Relaxed structures from a DFT study of interstitial Au in Mg3CdTe4 (P-43m)

They can include metastable forms and reference structures, such as a clean host or a free molecule. Learned potentials proposed many of the starting structures, and made any amorphous part.

A periodic cell (AuCd6Mg18Te24, charge +3), relaxed in r2SCAN+rVV10 with forces of up to 0.11 eV/Å left:
49
Lattice="6.4584 -6.4584 6.4584 6.4584 -6.4584 -6.4584 6.4584 12.9167 0" pbc="T T T"
Te 11.295 4.892 -4.87
Te 8.043 -4.793 -4.849
Te 11.231 -1.632 -4.808
Te 7.96 1.598 -4.708
Mg 9.733 -6.375 -3.325
Mg 6.445 -3.125 -3.335
Mg 12.897 -3.184 -3.22
Mg 9.66 -0.014 -3.208
Mg 12.85 3.114 -3.232
Mg 9.5 6.444 -3.238
Au 12.244 5.918 -2.546
Te 11.236 -11.232 -1.671
Te 8.148 -8.044 -1.667
Te 11.255 -4.8 -1.642
Te 4.785 -4.663 -1.632
Te 8.015 -1.619 -1.636
Te 14.526 -1.616 -1.569
Te 4.73 1.64 -1.618
Te 11.209 1.637 -1.602
Te 8.015 4.819 -1.601
Mg 9.66 -3.189 -0.055
Cd 12.886 -6.431 -0.025
Mg 15.94 -3.359 0.036
Cd 12.843 -0.013 0.009
Cd 6.43 0.065 -0.027
Mg 9.618 3.233 0.014
Mg 3.182 3.274 -0.008
Cd 6.374 6.454 0.01
Mg 16.132 3.117 0.079
Mg 9.492 9.763 0.113
Cd 6.452 -6.414 0.15
Te 11.187 -8.051 1.572
Te 8.087 -4.75 1.646
Te 4.796 -1.628 1.579
Te 11.202 -1.62 1.636
Te 11.227 4.839 1.634
Te 8.032 1.647 1.662
Te 14.427 1.657 1.655
Te 8.044 8.03 1.665
Mg 9.65 -6.445 3.222
Mg 6.414 -3.164 3.219
Mg 9.648 0.042 3.24
Mg 12.806 -3.194 3.271
Mg 12.814 3.25 3.26
Mg 9.66 6.438 3.266
Te 8.049 -1.598 4.821
Te 14.509 4.824 4.79
Te 11.217 1.672 4.894
Cd 6.47 -6.38 6.347

A periodic cell (AuCd6Mg18Te24, charge +1), relaxed in r2SCAN+rVV10:
49
Lattice="6.4584 -6.4584 6.4584 6.4584 -6.4584 -6.4584 6.4584 12.9167 0" pbc="T T T"
Te 11.256 4.855 -4.894
Te 8.031 -4.806 -4.824
Te 11.229 -1.625 -4.808
Te 7.983 1.612 -4.757
Mg 9.703 -6.393 -3.271
Mg 6.427 -3.15 -3.274
Mg 12.886 -3.197 -3.228
Mg 9.646 0.002 -3.215
Mg 12.88 3.155 -3.232
Mg 9.545 6.498 -3.225
Au 12.215 5.882 -2.548
Te 8.149 -8.102 -1.663
Te 17.685 1.682 -1.659
Te 11.248 -4.78 -1.637
Te 4.73 -4.675 -1.632
Te 8.042 -1.613 -1.634
Te 14.515 -1.624 -1.597
Te 11.221 1.648 -1.624
Te 4.751 1.656 -1.617
Te 8.025 4.834 -1.633
Cd 12.868 -6.437 -0.031
Mg 15.975 -3.32 0.026
Mg 9.649 -3.191 -0.022
Cd 6.424 0.043 -0.021
Cd 12.833 -0.01 -0.002
Mg 9.625 3.248 -0.008
Mg 3.174 3.262 0.008
Cd 6.372 6.447 -0.011
Cd 6.451 -6.412 0.125
Mg 16.124 3.158 0.093
Mg 9.525 9.752 0.128
Te 11.22 -8.054 1.605
Te 4.794 -1.606 1.612
Te 11.21 -1.612 1.648
Te 14.437 1.645 1.645
Te 8.042 1.667 1.632
Te 11.227 4.836 1.63
Te 8.077 -4.771 1.653
Te 8.03 8.033 1.654
Mg 9.659 -6.438 3.231
Mg 6.418 -3.173 3.226
Mg 9.632 0.04 3.229
Mg 12.821 -3.202 3.25
Mg 12.83 3.25 3.253
Mg 9.655 6.444 3.259
Te 8.057 -1.606 4.822
Te 14.518 4.821 4.802
Te 11.211 1.669 4.859
Cd 6.458 -6.391 6.377

A periodic cell (AuCd6Mg18Te24, charge +1), relaxed in r2SCAN+rVV10 with forces of up to 0.14 eV/Å left:
49
Lattice="6.4584 -6.4584 6.4584 6.4584 -6.4584 -6.4584 6.4584 12.9167 0" pbc="T T T"
Te 8.043 -4.874 -4.873
Te 8.103 1.641 -4.799
Te 11.268 4.811 -4.807
Au 9.692 -3.233 -3.251
Mg 9.668 -6.46 -3.213
Mg 6.462 -3.239 -3.217
Mg 12.911 -3.217 -3.214
Mg 9.706 0.002 -3.216
Mg 12.912 3.229 -3.214
Mg 9.703 6.484 -3.232
Te 1.66 -1.659 -1.659
Te 8.123 4.803 -1.659
Te 11.322 -4.868 -1.587
Te 4.834 -4.818 -1.626
Te 8.055 -1.589 -1.592
Te 14.541 -1.64 -1.623
Te 11.286 1.626 -1.626
Te 4.811 1.657 -1.642
Te 14.543 4.826 -1.629
Cd 6.596 6.59 -0.146
Mg 3.243 -3.229 0.005
Mg 9.687 -3.227 0.008
Mg 16.133 -3.23 0.003
Cd 12.929 0.009 0.009
Mg 3.233 3.231 0.019
Mg 9.701 3.224 0.001
Mg 16.132 3.233 0
Cd 12.905 6.448 0.005
Cd 13.029 -6.581 0.115
Cd 6.351 0.118 0.119
Te 8.094 -4.826 1.617
Te 11.284 -1.634 1.62
Te 14.558 1.636 1.637
Te 11.271 4.826 1.634
Te 4.881 4.879 1.587
Te 11.267 -8.109 1.659
Te 4.811 -1.638 1.661
Te 8.105 1.657 1.662
Te 8.105 8.109 1.657
Mg 9.681 -6.439 3.222
Mg 6.473 -3.244 3.218
Mg 12.906 -3.213 3.221
Mg 9.697 -0.016 3.218
Mg 12.913 3.231 3.2
Mg 9.672 6.435 3.229
Te 8.113 -1.655 4.812
Te 11.258 1.654 4.802
Te 11.257 8.116 4.799
Cd 12.787 6.327 6.312

A periodic cell (AuCd6Mg18Te24, charge -1), relaxed in r2SCAN+rVV10:
49
Lattice="6.4584 -6.4584 6.4584 6.4584 -6.4584 -6.4584 6.4584 12.9167 0" pbc="T T T"
Te 7.862 -5.114 -5.102
Te 11.218 4.694 -4.908
Te 8.187 1.528 -4.692
Mg 6.721 -3.343 -3.259
Au 9.786 -3.341 -3.332
Mg 12.617 -3.283 -3.254
Mg 12.946 3.239 -3.256
Mg 9.798 6.473 -3.306
Mg 9.709 -6.177 -3.24
Mg 9.833 -0.224 -3.233
Mg 6.466 3.189 -3.235
Te 8.152 -8.041 -1.704
Te 4.913 -4.812 -1.665
Te 14.472 -1.729 -1.718
Te 11.323 1.593 -1.659
Te 8.191 4.817 -1.749
Te 4.805 1.663 -1.593
Te 8.042 -1.559 -1.504
Te 11.535 -5.099 -1.366
Cd 6.664 6.678 -0.271
Mg 9.729 -9.665 -0.061
Mg 9.772 -3.313 -0.148
Mg 16.038 -3.344 -0.054
Cd 6.508 -6.472 -0.028
Mg 3.359 -3.144 -0.036
Cd 12.952 -0.057 -0.032
Mg 9.674 3.172 -0.039
Cd 6.41 0.089 0.101
Cd 13.139 -6.733 0.221
Mg 3.294 3.156 0.296
Te 5.095 5.052 1.367
Te 8.144 -4.824 1.6
Te 11.291 -1.686 1.593
Te 14.606 1.6 1.551
Te 11.271 4.821 1.553
Te 8.171 8.196 1.551
Te 11.328 -8.245 1.743
Te 4.824 -1.569 1.731
Te 8.076 1.684 1.709
Mg 12.934 3.208 3.084
Mg 9.59 6.394 3.135
Mg 9.749 -6.452 3.207
Mg 6.507 -3.237 3.228
Mg 9.662 -0.078 3.205
Te 11.256 1.681 4.68
Te 14.594 4.742 4.697
Te 11.197 8.064 4.68
Te 8.228 -1.789 4.88
Cd 12.706 6.223 6.18

A periodic cell (AuCd6Mg18Te24, net moment 1 μB), relaxed in r2SCAN+rVV10:
49
Lattice="6.4584 -6.4584 6.4584 6.4584 -6.4584 -6.4584 6.4584 12.9167 0" pbc="T T T"
Te 7.951 -5.014 -5
Te 11.25 4.745 -4.87
Te 8.149 1.579 -4.767
Au 9.856 -3.41 -3.39
Mg 6.564 -3.314 -3.258
Mg 12.799 -3.272 -3.256
Mg 9.748 6.465 -3.283
Mg 9.715 -6.353 -3.247
Mg 9.79 -0.081 -3.243
Mg 6.466 3.205 -3.243
Mg 12.939 3.232 -3.25
Te 8.133 -8.071 -1.684
Te 4.869 -4.834 -1.652
Te 14.522 -1.695 -1.694
Te 8.163 4.8 -1.713
Te 8.107 -1.633 -1.611
Te 4.839 1.625 -1.627
Te 11.321 1.613 -1.648
Te 11.455 -5.007 -1.474
Cd 6.628 6.616 -0.216
Mg 9.753 -3.294 -0.055
Mg 9.705 -9.688 -0.046
Cd 6.49 -6.481 -0.03
Mg 16.096 -3.291 -0.04
Mg 3.304 -3.199 -0.02
Cd 6.455 0.025 0.039
Cd 12.953 -0.04 -0.034
Mg 9.696 3.193 -0.022
Cd 13.105 -6.683 0.147
Mg 3.29 3.164 0.126
Te 4.999 4.966 1.464
Te 8.126 -4.842 1.602
Te 11.304 -1.666 1.599
Te 14.585 1.607 1.577
Te 11.288 4.816 1.584
Te 8.139 8.14 1.592
Te 11.301 -8.184 1.68
Te 4.848 -1.617 1.668
Te 8.101 1.638 1.656
Mg 12.933 3.207 3.132
Mg 9.724 -6.458 3.208
Mg 6.496 -3.255 3.212
Mg 9.691 -0.056 3.202
Mg 9.646 6.411 3.166
Te 11.265 1.66 4.73
Te 14.594 4.759 4.737
Te 11.237 8.078 4.731
Te 8.193 -1.75 4.833
Cd 12.764 6.267 6.238

A periodic cell (AuCd12Mg36Te48, charge +1), relaxed in r2SCAN+rVV10:
97
Lattice="6.4584 12.9167 6.4584 6.4584 6.4584 -12.9167 -6.4584 12.9167 -6.4584" pbc="T T T"
Te 1.498 20.96 -17.803
Mg 3.192 19.33 -16.13
Te 1.606 17.737 -14.539
Te 4.864 20.974 -14.442
Cd 6.431 12.926 -12.93
Mg 3.215 16.126 -12.938
Cd -0.024 19.381 -12.913
Mg 3.205 22.631 -12.879
Te 4.805 11.286 -11.301
Te 1.633 14.543 -11.294
Te -1.647 17.732 -11.294
Te 4.818 17.719 -11.302
Te 1.622 21.006 -11.283
Te 4.831 24.209 -11.287
Mg 0.012 9.687 -9.698
Mg 6.396 9.702 -9.68
Mg 3.212 12.907 -9.695
Mg 9.663 12.966 -9.684
Mg -0.02 16.124 -9.721
Mg 6.454 16.132 -9.685
Mg 3.254 19.387 -9.719
Mg 6.456 22.607 -9.695
Mg 3.233 25.833 -9.691
Mg 6.463 29.044 -9.692
Te 1.692 17.678 -8.161
Te 4.8 8.089 -8.093
Te 1.619 11.291 -8.09
Te 8.096 11.271 -8.119
Te 4.82 14.533 -8.108
Te -1.647 14.557 -8.096
Te 8.092 17.731 -8.106
Te 4.833 21.002 -8.11
Te 1.639 24.192 -8.107
Te 8.105 24.186 -8.114
Te 4.826 27.464 -8.104
Cd 0.197 19.477 -6.66
Mg -3.203 9.666 -6.451
Mg 3.21 9.69 -6.466
Cd -0.009 12.929 -6.457
Cd 6.453 12.921 -6.461
Mg 9.674 16.133 -6.467
Mg -3.259 16.17 -6.527
Cd 6.467 19.372 -6.471
Mg 3.259 22.619 -6.483
Mg 9.677 22.593 -6.464
Cd 6.473 25.828 -6.485
Mg 3.228 29.053 -6.475
Mg 3.255 16.125 -6.45
Te -1.587 17.876 -4.89
Te 1.63 8.091 -4.832
Te -1.648 11.302 -4.823
Te 4.821 11.281 -4.845
Te 8.096 14.538 -4.832
Te 1.623 14.566 -4.824
Te 4.839 17.735 -4.838
Te 11.276 17.723 -4.821
Te 1.674 21.001 -4.837
Te 8.095 21.001 -4.833
Te 4.846 24.198 -4.842
Au -2.703 15.621 -3.796
Mg 3.217 6.444 -3.256
Mg -0.021 9.675 -3.256
Mg 3.245 12.934 -3.257
Mg -0.001 22.577 -3.273
Mg 3.254 25.84 -3.266
Mg 6.457 9.704 -3.247
Mg 6.464 16.138 -3.241
Mg 0.045 16.18 -3.219
Mg 3.263 19.362 -3.232
Mg 9.675 19.372 -3.236
Te 1.602 4.84 -1.654
Te -1.648 8.095 -1.657
Te 4.817 8.083 -1.666
Te 1.678 11.24 -1.695
Te 1.688 24.144 -1.696
Te 4.83 14.546 -1.65
Te 8.097 17.727 -1.649
Te 1.644 17.761 -1.628
Te -1.629 21.02 -1.643
Te 4.839 21.01 -1.644
Mg 3.247 9.668 -0.006
Cd 6.468 12.914 -0.019
Mg 3.251 16.147 -0.023
Cd 0.003 19.392 0.003
Cd 6.473 19.367 -0.017
Cd 0.168 12.755 0.089
Te 1.617 8.101 1.611
Te 4.833 11.273 1.612
Te 8.098 14.542 1.618
Te 1.652 14.565 1.627
Te 4.831 17.738 1.616
Te 1.646 21.011 1.633
Mg 3.231 12.89 3.211
Mg 6.465 16.139 3.194
Mg 3.235 19.362 3.212
Te 4.817 14.556 4.794
Cd 6.349 12.728 6.265

A periodic cell (AuCd12Mg36Te48, charge -1), relaxed in r2SCAN+rVV10:
97
Lattice="6.4584 12.9167 6.4584 6.4584 6.4584 -12.9167 -6.4584 12.9167 -6.4584" pbc="T T T"
Te 1.433 21.012 -17.741
Mg 0.056 16.171 -16.146
Te 1.729 17.804 -14.642
Te 4.829 27.492 -14.518
Te 4.824 21.009 -14.343
Mg 3.247 16.174 -12.979
Cd 0.061 19.36 -12.978
Mg 3.246 9.688 -12.923
Cd 0.018 12.929 -12.92
Mg -3.207 16.151 -12.912
Cd 6.49 19.349 -12.847
Mg 3.211 22.628 -12.844
Te 4.81 11.304 -11.29
Te 1.674 14.575 -11.328
Te 8.071 14.572 -11.285
Te 4.813 17.712 -11.265
Te -1.595 17.76 -11.322
Te 1.614 21 -11.261
Te 4.831 24.231 -11.248
Mg 3.241 6.454 -9.681
Mg 6.395 9.708 -9.661
Mg 3.219 12.93 -9.706
Mg 9.659 12.98 -9.652
Mg 6.452 16.143 -9.682
Mg 0.029 16.156 -9.739
Mg 3.226 19.364 -9.696
Mg 0.005 22.61 -9.687
Mg 6.47 22.608 -9.694
Mg 3.243 25.861 -9.667
Te -1.609 14.538 -8.25
Te 4.804 8.085 -8.065
Te 1.66 11.255 -8.118
Te 8.095 11.277 -8.085
Te 4.831 14.541 -8.107
Te 1.636 17.742 -8.088
Te 8.096 17.736 -8.091
Te 4.833 21.002 -8.114
Te 1.646 24.207 -8.093
Te 8.105 24.199 -8.097
Te 4.854 27.496 -8.097
Cd 0.002 6.456 -6.456
Cd 0.039 12.892 -6.478
Cd 6.449 12.909 -6.458
Mg 3.271 16.16 -6.471
Cd 12.856 19.344 -6.485
Cd 0.027 19.441 -6.479
Cd 6.473 19.389 -6.461
Mg 3.253 22.603 -6.476
Mg 3.219 9.671 -6.439
Mg 9.672 16.139 -6.436
Mg -3.149 16.061 -6.336
Au -1.563 14.529 -4.915
Te 4.851 24.181 -4.85
Te 1.666 8.042 -4.81
Te -1.592 11.117 -4.842
Te 4.832 11.265 -4.825
Te 1.791 14.542 -4.828
Te 8.077 14.542 -4.812
Te 11.265 17.709 -4.808
Te 4.849 17.757 -4.827
Te -1.641 17.947 -4.82
Te 1.678 21.034 -4.82
Te 8.116 21.007 -4.828
Mg -3.098 13.066 -3.355
Mg -0.143 16.052 -3.314
Mg 3.23 25.809 -3.271
Mg 0.031 3.242 -3.216
Mg 3.255 6.404 -3.215
Mg -3.213 6.455 -3.24
Mg 0.038 9.63 -3.212
Mg 3.268 12.897 -3.208
Mg 6.455 16.148 -3.222
Mg 3.201 19.331 -3.226
Mg 0.014 22.591 -3.222
Mg 6.463 22.586 -3.235
Te 4.818 8.112 -1.665
Te 1.576 17.675 -1.695
Te 4.825 20.97 -1.668
Te 1.702 4.763 -1.593
Te -1.613 8.057 -1.626
Te 1.642 11.276 -1.621
Te 4.833 14.557 -1.617
Te 8.1 17.735 -1.632
Te 1.644 24.193 -1.633
Cd 0.042 6.417 -0.012
Mg 3.237 9.673 0.002
Cd 6.464 12.92 0.005
Mg 3.206 16.162 -0.024
Cd 0.016 19.338 -0.029
Mg 3.236 22.554 -0.017
Te 4.839 11.265 1.633
Te 8.097 14.558 1.622
Te 4.829 17.725 1.627
Te 1.629 20.979 1.622
Te 1.672 14.559 1.658
Mg 3.241 12.9 3.224
Te 4.813 14.558 4.788

A periodic cell (AuCd12Mg36Te48, net moment 1 μB), relaxed in r2SCAN+rVV10:
97
Lattice="6.4584 12.9167 6.4584 6.4584 6.4584 -12.9167 -6.4584 12.9167 -6.4584" pbc="T T T"
Te 1.515 20.88 -17.829
Mg 3.243 12.907 -16.117
Mg 0.021 16.161 -16.116
Mg 3.227 19.46 -16.118
Mg 3.246 25.708 -16.122
Te 4.813 27.429 -14.554
Te 4.829 14.552 -14.523
Te 1.652 17.772 -14.534
Te 4.934 20.896 -14.416
Mg 3.24 22.61 -12.981
Mg 3.243 9.697 -12.87
Cd 0.017 12.935 -12.902
Cd 6.46 12.923 -12.877
Mg -3.223 16.144 -12.897
Mg 3.223 16.148 -12.905
Cd 0 19.377 -12.883
Cd 6.475 25.85 -12.884
Cd 6.595 19.233 -12.767
Te 1.645 14.551 -11.253
Te -1.632 17.732 -11.255
Te 1.661 21.033 -11.293
Te 4.823 24.188 -11.29
Te 4.863 11.263 -11.229
Te 8.124 14.51 -11.223
Te 4.834 17.686 -11.232
Te 8.126 21.032 -11.244
Te 8.109 27.474 -11.246
Mg 3.247 6.475 -9.662
Mg -0.009 9.693 -9.657
Mg 6.563 9.683 -9.653
Mg -3.22 12.933 -9.653
Mg 3.234 12.895 -9.665
Mg -0.016 16.124 -9.657
Mg 3.263 19.398 -9.709
Mg 9.69 19.361 -9.674
Mg 0.028 22.637 -9.709
Mg 6.461 22.62 -9.673
Mg 3.252 25.824 -9.676
Mg 6.479 16.102 -9.635
Te 4.857 8.109 -8.08
Te 1.629 11.283 -8.06
Te 4.757 14.589 -8.059
Te 1.679 17.736 -8.142
Te 8.094 17.739 -8.068
Te 4.834 21.021 -8.081
Te 11.255 21.031 -8.102
Te 1.645 24.212 -8.078
Te 8.103 24.196 -8.065
Te 4.832 27.475 -8.08
Te -1.655 14.568 -8.029
Te 7.979 11.397 -7.938
Cd 12.785 19.23 -6.577
Cd 0.157 19.523 -6.613
Mg 9.677 16.107 -6.462
Cd -0.001 6.477 -6.43
Mg -3.222 9.704 -6.416
Mg 3.23 9.674 -6.447
Cd 0.005 12.922 -6.424
Mg 3.19 16.182 -6.403
Cd 6.466 19.391 -6.436
Mg 3.268 22.643 -6.447
Cd 6.311 13.055 -6.296
Mg -3.224 16.15 -6.324
Te -1.487 17.882 -4.949
Te 1.64 8.093 -4.79
Te -1.647 11.313 -4.779
Te 4.764 11.285 -4.77
Te 1.596 14.584 -4.772
Te 8.1 14.581 -4.757
Te 11.244 17.696 -4.798
Te 4.83 17.757 -4.796
Te 1.694 21.042 -4.816
Te 8.095 21.018 -4.79
Te 4.844 24.228 -4.797
Mg 0.023 3.24 -3.202
Mg 3.216 6.428 -3.199
Mg -0.011 9.692 -3.212
Mg 3.192 12.946 -3.184
Au -3.215 16.161 -3.249
Mg -0.109 16.165 -3.206
Mg 6.466 16.184 -3.182
Mg 3.223 19.368 -3.195
Mg -0.011 22.562 -3.234
Te 4.826 8.129 -1.687
Te 1.644 24.151 -1.659
Te 1.648 4.804 -1.568
Te 1.674 11.228 -1.611
Te 4.828 14.563 -1.616
Te 1.603 17.731 -1.629
Te 8.108 17.769 -1.596
Te 4.812 21.017 -1.605
Mg 3.256 9.637 0.041
Cd 6.462 12.923 0.017
Mg 3.23 16.165 0.002
Te 4.833 11.275 1.648
Te 8.099 14.552 1.658
Te 4.832 17.739 1.654

A periodic cell (AuCd12Mg36Te48, charge +1), relaxed in r2SCAN+rVV10:
97
Lattice="6.4584 12.9167 6.4584 6.4584 6.4584 -12.9167 -6.4584 12.9167 -6.4584" pbc="T T T"
Te 1.523 20.953 -17.805
Mg 3.207 19.302 -16.129
Te 1.618 17.719 -14.538
Te 4.883 20.956 -14.443
Mg 3.233 16.111 -12.938
Cd -0.01 19.372 -12.915
Mg 3.221 22.618 -12.887
Te 4.821 11.273 -11.302
Te 1.649 14.526 -11.3
Te -1.632 17.719 -11.301
Te 4.839 17.706 -11.311
Te 1.643 20.993 -11.289
Te 4.844 24.196 -11.291
Mg 0.028 9.68 -9.703
Mg 6.421 9.694 -9.682
Mg 3.231 12.896 -9.697
Mg 9.684 12.944 -9.683
Mg -0.002 16.112 -9.73
Mg 6.475 16.121 -9.691
Mg 3.273 19.372 -9.726
Mg 0.016 22.607 -9.71
Mg 6.469 22.594 -9.7
Mg 3.243 25.821 -9.698
Mg 6.471 29.036 -9.698
Te 1.709 17.665 -8.169
Te 4.82 8.078 -8.102
Te 1.636 11.282 -8.093
Te 8.113 11.261 -8.119
Te -1.63 14.543 -8.107
Te 4.837 14.527 -8.114
Te 8.107 17.725 -8.11
Te 4.846 20.991 -8.115
Te 1.651 24.183 -8.11
Te 8.115 24.176 -8.119
Te 4.834 27.453 -8.111
Cd 0.204 19.453 -6.66
Mg -3.192 9.656 -6.459
Mg 3.231 9.681 -6.475
Cd 0.005 12.92 -6.46
Cd 6.471 12.915 -6.467
Mg 3.272 16.116 -6.455
Mg 9.69 16.126 -6.474
Mg -3.24 16.16 -6.54
Cd 6.48 19.363 -6.476
Mg 3.267 22.604 -6.489
Mg 9.69 22.588 -6.469
Cd 6.481 25.819 -6.492
Mg 3.239 29.044 -6.482
Te 4.842 11.269 -4.853
Te -1.569 17.854 -4.89
Te 4.859 24.183 -4.851
Te 1.649 8.081 -4.843
Te -1.63 11.283 -4.828
Te 8.112 14.534 -4.838
Te 1.645 14.552 -4.827
Te 4.853 17.727 -4.841
Te 11.292 17.718 -4.831
Te 1.683 20.988 -4.843
Te 8.109 20.993 -4.84
Au -2.63 15.553 -3.833
Mg 3.232 6.434 -3.264
Mg -0.001 9.658 -3.262
Mg 3.268 12.919 -3.261
Mg 0.011 22.568 -3.277
Mg 3.267 25.825 -3.276
Mg 6.48 16.131 -3.246
Mg 0.081 16.169 -3.21
Mg 3.277 19.356 -3.24
Mg 9.691 19.364 -3.245
Te 1.619 4.831 -1.658
Te -1.63 8.083 -1.66
Te 4.834 8.069 -1.672
Te 1.701 11.221 -1.701
Te 4.845 14.54 -1.654
Te 8.112 17.722 -1.656
Te 4.852 21.003 -1.653
Te 1.701 24.134 -1.704
Te 1.665 17.759 -1.622
Te -1.614 21.01 -1.648
Cd -0.009 6.457 -0.011
Mg 3.266 9.652 -0.007
Cd 6.482 12.906 -0.024
Mg 3.27 16.138 -0.021
Cd 0.012 19.385 0.004
Cd 6.484 19.36 -0.025
Cd 0.192 12.739 0.078
Te 1.643 8.083 1.613
Te 4.848 11.266 1.607
Te 8.112 14.534 1.614
Te 1.668 14.552 1.623
Te 4.847 17.735 1.613
Te 1.658 21.005 1.63
Mg 3.248 12.882 3.208
Mg 6.479 16.132 3.19
Mg 3.246 19.355 3.21
Te 4.831 14.551 4.79
Cd 6.375 12.731 6.263

A periodic cell (AuCd6Mg18Te24, charge -1), relaxed in r2SCAN+rVV10 with forces of up to 0.13 eV/Å left:
49
Lattice="6.4584 -6.4584 6.4584 6.4584 -6.4584 -6.4584 6.4584 12.9167 0" pbc="T T T"
Te 8.13 -4.848 -4.812
Te 8.182 1.694 -4.777
Te 11.263 4.787 -4.836
Mg 9.686 6.498 -3.314
Mg 9.697 -6.566 -3.206
Mg 6.481 -3.258 -3.205
Mg 9.736 -0.037 -3.246
Mg 12.854 3.195 -3.227
Te 8.155 -1.658 -1.666
Te 4.847 1.701 -1.671
Te 8.129 4.869 -1.661
Te 11.284 8.048 -1.666
Au 11.397 -7.809 -1.641
Te 11.257 -4.694 -1.592
Te 14.533 -1.673 -1.649
Te 11.279 1.58 -1.621
Te 14.34 4.851 -1.637
Mg 9.916 -9.5 -0.27
Mg 16.186 -3.231 -0.062
Cd 6.48 -0.004 -0.134
Mg 9.678 9.667 -0.111
Cd 13.023 0.055 0.018
Mg 3.265 3.221 0.021
Mg 9.675 3.208 -0.039
Cd 6.5 6.492 -0.013
Cd 6.516 12.842 0.046
Cd 6.435 -6.397 0.086
Cd 13.01 -6.397 0.108
Mg 9.662 -3.199 0.084
Te 4.806 -1.618 1.404
Te 14.695 1.756 1.507
Te 11.342 -1.581 1.613
Te 8.082 1.608 1.599
Te 4.881 4.836 1.605
Te 11.25 4.781 1.604
Te 8.113 8.121 1.636
Te 8.009 -4.721 1.731
Te 11.316 -8.045 1.789
Mg 12.971 3.218 3.127
Mg 9.655 -6.393 3.247
Mg 12.941 -3.172 3.22
Mg 9.737 0.025 3.205
Mg 6.455 3.206 3.21
Mg 9.655 6.384 3.195
Mg 6.256 -3.102 3.379
Te 11.35 1.657 4.776
Te 14.535 4.811 4.767
Te 11.3 7.85 4.814
Te 8.247 -1.593 4.852

A periodic cell (AuCd6Mg18Te24, net moment 1 μB), relaxed in r2SCAN+rVV10:
49
Lattice="6.4584 -6.4584 6.4584 6.4584 -6.4584 -6.4584 6.4584 12.9167 0" pbc="T T T"
Cd 6.606 -6.604 -6.274
Te 11.278 -1.633 -4.847
Te 8.088 1.665 -4.817
Te 11.255 4.786 -4.767
Te 8.144 -4.836 -4.739
Mg 6.426 -3.208 -3.261
Mg 9.711 0.026 -3.264
Mg 9.676 6.514 -3.251
Mg 9.696 -6.578 -3.176
Mg 12.877 -3.228 -3.22
Mg 12.928 3.247 -3.162
Au 9.899 -9.445 -3.013
Te 8.122 -1.633 -1.704
Te 4.787 1.706 -1.694
Te 8.108 4.855 -1.658
Te 11.247 -4.834 -1.625
Te 4.769 -4.747 -1.637
Te 1.66 -1.656 -1.635
Te 14.507 -1.624 -1.619
Te 11.268 1.641 -1.617
Te 17.857 1.483 -1.464
Te 14.331 4.987 -1.479
Cd 6.618 0.194 -0.193
Mg 9.664 -9.641 -0.122
Cd 12.9 -6.42 0.025
Mg 9.655 -3.223 -0.002
Mg 16.132 -3.211 -0.01
Cd 12.901 0.02 0.025
Mg 3.189 3.233 0.004
Mg 9.71 3.29 -0.001
Cd 6.43 6.447 -0.046
Mg 3.254 -3.162 0.074
Cd 6.281 -6.252 0.189
Te 4.966 -1.45 1.469
Te 11.237 -8.082 1.597
Te 11.241 -1.606 1.624
Te 8.121 1.704 1.642
Te 14.557 1.686 1.594
Te 8.065 8.099 1.637
Te 8.051 -4.72 1.723
Te 11.228 4.863 1.718
Mg 9.662 -6.445 3.212
Mg 12.907 -3.17 3.199
Mg 9.645 -0.001 3.239
Mg 12.917 3.235 3.225
Mg 6.315 -3.169 3.285
Mg 9.665 6.518 3.321
Te 8.041 -1.62 4.845
Te 11.261 1.649 4.809

A periodic cell (AuCd6Mg18Te24, net moment 1 μB), relaxed in r2SCAN+rVV10:
49
Lattice="6.4584 -6.4584 6.4584 6.4584 -6.4584 -6.4584 6.4584 12.9167 0" pbc="T T T"
Te 11.297 4.834 -4.853
Te 8.115 -4.828 -4.836
Te 11.292 -1.658 -4.801
Te 8.104 1.649 -4.827
Mg 6.447 -3.255 -3.274
Mg 9.708 6.468 -3.259
Mg 9.688 -6.455 -3.224
Mg 12.932 -3.241 -3.207
Mg 9.685 0.006 -3.246
Mg 12.921 3.246 -3.247
Te 8.106 -1.684 -1.702
Te 4.777 1.665 -1.709
Te 11.259 1.673 -1.673
Te 8.13 4.813 -1.684
Te 11.272 -4.824 -1.63
Te 1.667 -1.604 -1.634
Te 14.54 4.829 -1.636
Te 11.286 8.085 -1.644
Te 14.46 -1.419 -1.525
Cd 6.324 -0.124 -0.193
Mg 9.711 -9.658 -0.02
Cd 12.951 -6.43 -0.029
Mg 9.677 -3.232 -0.011
Mg 16.154 -3.222 -0.012
Cd 0.026 0.012 -0.008
Mg 3.238 3.233 -0.006
Mg 9.661 3.214 -0.017
Cd 12.877 6.427 0.008
Mg 9.688 9.678 -0.019
Cd 12.799 0.177 0.136
Cd 6.62 6.331 0.128
Te 7.978 1.537 1.419
Te 11.305 -8.07 1.611
Te 8.063 -4.823 1.601
Te 4.803 -1.645 1.626
Te 11.245 -1.621 1.642
Te 14.592 1.706 1.661
Te 11.24 4.793 1.669
Te 8.142 8.111 1.671
Mg 9.672 -6.449 3.17
Mg 6.475 -3.21 3.213
Mg 12.919 -3.215 3.202
Mg 9.676 0.017 3.24
Mg 12.946 3.257 3.265
Mg 9.707 6.487 3.281
Au 8.963 2.496 3.964
Te 4.864 -4.797 4.831
Te 8.104 -1.637 4.823
Te 11.504 1.548 4.918
